Calculated properties

missing O atom with N added, near the boundary of amorphous Al2O3 on amorphous InGaZnO4, at a depth of 1.4 Å in amorphous Al2O3 from interface 2 / DFT (r2SCAN) (remark: one site in one model; not checked against measurements) / binding energy of N relative to a free N atom (positive if bound), charge state +1 before and after binding: 4.32 eV / binding energy of N relative to a free N atom (positive if bound), charge state 0 before and after binding: 6.27 eV
missing O atom with N added, near the boundary of amorphous Al2O3 on amorphous InGaZn4O7, at a depth of 5.2 Å in amorphous Al2O3 from interface 1 / HISS (remark: one site in one model; not checked against measurements) / binding energy of N relative to a free N atom (positive if bound), charge state 0 before and after binding: 6.57 eV
an O vacancy with added N near the interface of amorphous Al2O3 on amorphous InGa3Zn2O8, 0.7 Å into the amorphous Al2O3 from interface 1 / HISS (remark: one site in one model; includes a wider rearrangement of the stack; not checked against measurements) / binding energy of N relative to a free N atom (positive if bound), charge state +1 before and after binding: 4.75 eV
missing O atom with N added, near the boundary of amorphous SiO2 on amorphous InGaZnO4, at a depth of 0.8 Å in amorphous InGaZnO4 from interface 1 / hybrid DFT (HSE06) (remark: one site in one model; not checked against measurements) / binding energy of N relative to a free N atom (positive if bound), charge state +1 before and after binding: 4.35 eV / binding energy of N relative to a free N atom (positive if bound), charge state 0 before and after binding: 5.22 eV
missing O atom with N added, near the boundary of amorphous HfO2 on amorphous InGaZn4O7, at a depth of 0.6 Å in amorphous InGaZn4O7 from interface 1 / hybrid DFT (HSE06) (remark: one site in one model; not checked against measurements) / binding energy of N relative to a free N atom (positive if bound), charge state +1 before and after binding: 4.09 eV / binding energy of N relative to a free N atom (positive if bound), charge state 0 before and after binding: 4.81 eV
missing O atom with N added, near the boundary of amorphous HfO2 on amorphous InGa3Zn2O8, at a depth of 2.0 Å in amorphous HfO2 from interface 1 / HISS (remark: one site in one model; includes a wider rearrangement of the stack; a lower structure may be missing; not checked against measurements) / binding energy of N relative to a free N atom (positive if bound), charge state +2 before and after binding: 1.02 eV / dissociation energy for release of a free N atom, E_F = E_VBM of a-InGa3Zn2O8: 8.52 eV / energy released on binding a free N atom, with the Fermi level at mid-gap of amorphous InGa3Zn2O8: 4.71 eV / energy required to remove the N atom to a free atom, with the Fermi level at the CBM of amorphous InGa3Zn2O8: 3.22 eV